{"formula": "BaSnS3", "sg": "Pnma", "xc": "r²SCAN", "density [g cm⁻³]": 4.70, "signed distance to the hull of all other phases (positive above) [meV per atom]": 2, "E_coh [eV per atom]": 4.14, "lab value": "BaSnS3 (monoclinic): density = 4.14 g/cm³ (experimental)"}